First-principles data

Within revPBE, CoTiAl3 (P3m1) is found to have a density of electronic states g(E) within roughly 0.2 eV on either side of the Fermi level of 0.643 states/eV per atom.
YGa2 (P6/mmm) was studied in DFT (PBE), where its density of electronic states g(E) within roughly 0.2 eV on either side of the Fermi level equals 0.429 states/eV per atom and its average band velocity magnitude at EF equals 6.286 10⁵ m/s.
Within RPBE, TiSiN (I-4m2) is found to have a density of electronic states g(E) within roughly 0.2 eV on either side of the Fermi level of 0.749 states/eV per atom.
LaCuSb2 (P4/nmm) was studied in DFT (PBEsol) (remark: doubtful: the k-mesh, or the interpolation on it, may be too coarse), where its density of electronic states g(E) within roughly 0.2 eV on either side of the Fermi level equals 0.309 states/eV per atom.
Within BLYP, AgAl (P3m1) (remark: doubtful) is found to have a density of electronic states g(E) within roughly 0.2 eV on either side of the Fermi level of 0.285 states/eV per atom and an average band velocity magnitude at EF of 8.904 10⁵ m/s.
Within DFT (PBEsol), fluorite-type NbH2 (Fm-3m) is found to have a density of electronic states g(E) within roughly 0.2 eV on either side of the Fermi level of 0.321 states/eV per atom, an average band velocity magnitude at EF of 5.572 10⁵ m/s, a polarization-averaged intraband plasma energy of 6.005 eV and a direction-averaged ρλ of 8.122 10⁻¹⁶ Ω m².
Within DFT (r2SCAN), TiMoGe2 (P4mm) is found to have a density of electronic states g(E) within roughly 0.2 eV on either side of the Fermi level of 0.449 states/eV per atom, an average band velocity magnitude at EF of 5.497 10⁵ m/s, a polycrystalline shear modulus in the Voigt-Reuss-Hill approximation of 88.41 GPa, a Hill-averaged Young's modulus of 224.2 GPa, an elastic stiffness constant C11 of 254.1 GPa and an elastic stiffness constant C12 of 97.76 GPa.
Within DFT (PBEsol), rock-salt YSe (Fm-3m) is found to have a density of electronic states g(E) within roughly 0.2 eV on either side of the Fermi level of 0.484 states/eV per atom, an average band velocity magnitude at EF of 8.709 10⁵ m/s, a polycrystalline shear modulus in the Voigt-Reuss-Hill approximation of 35.84 GPa, a Hill-averaged Young's modulus of 94.61 GPa, an elastic stiffness constant C11 of 221.0 GPa and an elastic stiffness constant C12 of 20.89 GPa.
Within DFT (PBEsol), kotulskite (PdTe) (at 2 GPa) is found to have a density of electronic states g(E) within roughly 0.2 eV on either side of the Fermi level of 0.464 states/eV per atom, an average band velocity magnitude at EF of 6.054 10⁵ m/s, an intraband plasma frequency ωp (E ∥ c) of 6.872 eV, a direction-averaged ρλ of 9.333 10⁻¹⁶ Ω m², an ab-plane ρ × λ of 11.51 10⁻¹⁶ Ω m² and a ρ0 × λ (∥ c) of 6.771 10⁻¹⁶ Ω m².
δ-TiH2 was studied in DFT (PBEsol), where its density of electronic states g(E) within roughly 0.2 eV on either side of the Fermi level equals 0.566 states/eV per atom and its average band velocity magnitude at EF equals 1.933 10⁵ m/s.
Within DFT (r2SCAN), hcp Zn (P6_3/mmc) (at 12 GPa) is found to have a density of electronic states g(E) within roughly 0.2 eV on either side of the Fermi level of 0.174 states/eV per atom.
Within DFT (LDA), Li2PtSb (F-43m) is found to have a density of electronic states g(E) within roughly 0.2 eV on either side of the Fermi level of 0.293 states/eV per atom and an average band velocity magnitude at EF of 8.494 10⁵ m/s.